First-principles data

## Na4CoAl2O6 (Pnnm)
PBE+U results
lattice constant a: 9.988 angstrom
unit-cell parameter b: 12.01 angstrom
cell parameter along the c axis: 3.293 angstrom

## thallium gallium aluminum phosphide TlGa3AlP5 (R3m, no. 160)
r2SCAN meta-GGA results
lattice constant a: 3.932 angstrom
cell parameter along the c axis: 48.41 angstrom
calculated density: 4.576 g/cc
⟨dNN⟩: 2.378 angstrom

## MgGeSi2N4 (I-4)
DFT (PBEsol) results
lattice constant a: 4.828 angstrom
cell parameter along the c axis: 7.810 angstrom
calculated density: 3.815 g/cc
⟨dNN⟩: 1.869 angstrom

## CaCu5-type LaCo5 (P6/mmm, no. 191), (11-20) biaxial strain, ε = -0.8%
DFT (PBEsol) results
lattice constant a: 4.911 angstrom
cell parameter along the c axis: 3.893 angstrom
calculated density: 8.769 g/cc
⟨dNN⟩: 2.477 angstrom
distance from cobalt to the closest atom in its first coordination shell: 2.390 angstrom
d_max from Co to its first coordination shell: 2.491 angstrom
experiment: unstrained LaCo5 (P6/mmm): a = 5.105, c = 3.966 Å, density = 8.03 g/cm³ (approximate)

## Ta4Co6AgCu (Cm)
DFT (PBEsol) results
lattice constant a: 8.370 angstrom
unit-cell parameter b: 4.818 angstrom
cell parameter along the c axis: 7.703 angstrom
calculated density: 13.35 g/cc
⟨dNN⟩: 2.451 angstrom
β (conventional cell): 90.31 deg

## GeTi3Se8 (P-4m2, no. 115), pressure: 1 GPa
DFT-LDA results
lattice constant a: 4.337 angstrom
cell parameter along the c axis: 12.91 angstrom
calculated density: 5.798 g/cc
⟨dNN⟩: 2.500 angstrom
mean distance d_avg of the 4 nearest atoms from the Ge site: 2.556 angstrom

## MgGeN2 (P3m1), -1.6% uniaxial strain along [0001]
DFT (PBE) results
lattice constant a: 3.255 angstrom
cell parameter along the c axis: 5.331 angstrom
calculated density: 4.242 g/cc
⟨dNN⟩: 1.895 angstrom
mean transverse strain ε_trans: 0.324 %
experiment: unstrained MgGeN2 (Pna21): density = 4.41 g/cm³ (X-ray density, X-ray powder diffraction)

## lithium titanium vanadium fluoride Li6Ti2VF18 (P-3, no. 147)
PBE+U results
lattice constant a: 8.741 angstrom
cell parameter along the c axis: 4.541 angstrom

## indium gallium aluminum phosphide InGaAlP3 (P3m1, no. 156), -1.5% [1-100] uniaxial strain
DFT (PBE) results
lattice constant a: 3.958 angstrom
cell parameter along the c axis: 9.834 angstrom
calculated density: 3.751 g/cc
⟨dNN⟩: 2.403 angstrom
distance from phosphorus to the closest atom in its first coordination shell: 2.373 angstrom
d_max from P to its first coordination shell: 2.575 angstrom

## Sn5C4Ge (R3m, no. 160), (0001) biaxial strain, ε = +0.75%
rev-vdW-DF2 results
lattice constant a: 3.698 angstrom
cell parameter along the c axis: 46.83 angstrom
calculated density: 6.415 g/cc
⟨dNN⟩: 2.243 angstrom
distance from germanium to the closest atom in its first coordination shell: 2.535 angstrom
d_max from Ge to its first coordination shell: 2.660 angstrom

## NaFeO2 (C2/m), -0.5% biaxial strain in the (100) plane
DFT (PBE) results
lattice constant a: 5.387 angstrom
unit-cell parameter b: 2.998 angstrom
cell parameter along the c axis: 5.635 angstrom
calculated density: 4.266 g/cc
⟨dNN⟩: 2.124 angstrom
distance from sodium to the closest atom in its first coordination shell: 2.381 angstrom
experiment: unstrained NaFeO2 (phase not stated): density = 4.05 g/cm³

## yttrium lutetium gallium oxide YLuGa2O6 (I-42m, no. 121), pressure: 2.5 GPa
DFT (PBE) results
lattice constant a: 5.367 angstrom
cell parameter along the c axis: 7.612 angstrom
calculated density: 7.564 g/cc
⟨dNN⟩: 2.018 angstrom
distance from gallium to the closest atom in its first coordination shell: 1.903 angstrom
d_max from Ga to its first coordination shell: 1.985 angstrom